Simulation summary

crystal, symmetry, theory, elastic Debye temperature θD [K]
Pd6Pt2Zn3Cd, I4mm, DFT-r2SCAN, 296.7
S1 Sb4 Se3 Te4, P1, PET-OMAD-S+D3(BJ) (machine-learned potential), 176.8
Co5 Ge4 Pt3, Pm, PET-OMat-S (machine-learned potential), 275.3
Ru1 Si2 Ti1 V1, Pmc2_1, PET-OMat-S (machine-learned potential), 568.0
Pb3SnSe2Te2, Cm, DFT-PBEsol, 197.1
Ag1 Cu2 Mg1, I4/mmm, DFT-PBEsol, 322.6
Au2 Ba4 Cu1, C2/m, DFT-HSE06, 123.2
TaNbNi, Fmmm, DFT-PBEsol, 339.3
Hf2 Mg1 O5, Cmcm, SevenNet-0 (machine-learned potential), 404.1
Fe3Co6Ni4Pd2, Cm, EAM (force field), 353.9
Pd8 Pt1 Sn2, Immm, DFT-PBEsol, 252.6
B2 Ni3 Pt2, C2/m, DFT-PBEsol, 366.2
ordered Ba0.2Ca0.8Se, C2/m, PET-OMAD-S (machine-learned potential), 288.5
CdHgZn6Se8, Cm, MACE-MPA-0 (machine-learned potential), 220.4
Al1 Mo1 Ru2, P4/mmm, DFT-PBEsol, 504.6
Hf1 Ta5 W6, Immm, DFT-PBEsol, 265.6